Calculated properties

gas-phase reaction e + LuH → H⁺ + Lu + 2e by r²SCAN-D4//ωB97X-D3(BJ) (remark: not checked against measurements; includes a large, rough spin-orbit shift; an atom's spin-orbit lowering may be too small) -> thermochemical onset at 0 K 16.52 eV
gas-phase dissociative ionization e⁻ + Ta(NEtMe)3 → Ta(NEtMe)2 + NEtMe⁺ (rearranged) + 2 e⁻ by r²SCAN-D4//ωB97X-D3(BJ) (remark: not checked against measurements) -> thermochemical onset at 0 K 8.80 eV
the gas-phase dissociative ionization e⁻ + WHF5 → WHF4⁺ + F + 2 e⁻ by PBE0-D3(BJ)//ωB97X-D3(BJ) (remark: not checked against measurements) -> thermochemical onset at 0 K 13.18 eV
the gas-phase dissociative ionization e⁻ + HNsBu2 → CH3CH2CH(CH3)NH + CH3CHCH2CH3⁺ + 2 e⁻, parent molecule: di-sec-butylamine by B2GP-PLYP-D3(BJ)//ωB97X-D3(BJ) (remark: this method's mean absolute error is over its lab check's limit) -> thermochemical onset at 0 K 10.52 eV
loss of H⁻ from GaH2 on gas-phase electron attachment to leave neutral GaH by ωB97M-V//ωB97X-D3(BJ) (remark: not checked against measurements) -> thermochemical onset at 0 K 0.86 eV
reaction Ni(O2CH)(g) + e⁻ → Ni(g) + O2CH⁺(g, rearranged) + 2e⁻ by B2GP-PLYP-D3(BJ)//ωB97X-D3(BJ) (remark: not checked against measurements) -> thermochemical onset at 0 K 11.58 eV
the gas-phase ion-pair formation e⁻ + Sn(OtBu)4 → Sn(OtBu)3⁻ + OtBu⁺ (rearranged) + e⁻ by ωB97M-V//ωB97X-D3(BJ) (remark: not checked against measurements) -> thermochemical onset at 0 K 6.22 eV
gas-phase dissociative ionization e⁻ + GeMe2(CF3) → GeMe(CF3) + CH3⁺ + 2 e⁻ by ωB97M-V//ωB97X-D3(BJ) (remark: not checked against measurements) -> thermochemical onset at 0 K 11.74 eV
the gas-phase ion-pair formation e⁻ + WOCl4(OMe2) → WCl4(OMe2)⁺ + O⁻ + e⁻ by PBE0-D3(BJ)//ωB97X-D3(BJ) (remark: not checked against measurements) -> thermochemical onset at 0 K 11.83 eV
loss of Br⁻ from OsBr2 on gas-phase electron attachment to leave neutral OsBr by CCSD(T)//ωB97X-D3(BJ) (remark: not checked against measurements; includes a large, rough spin-orbit shift) -> thermochemical onset at 0 K 0.30 eV
gas-phase dissociative electron attachment e⁻ + AlMe2(SMe) → AlMe(SMe)⁻ + CH3 by CCSD(T)//ωB97X-D3(BJ) (remark: not checked against measurements) -> thermochemical onset at 0 K 2.03 eV
gas-phase dissociative electron attachment e⁻ + ZnCl(StBu) → ZnCl + StBu⁻ by PBE0-D3(BJ)//ωB97X-D3(BJ) (remark: not checked against measurements) -> thermochemical onset at 0 K 1.40 eV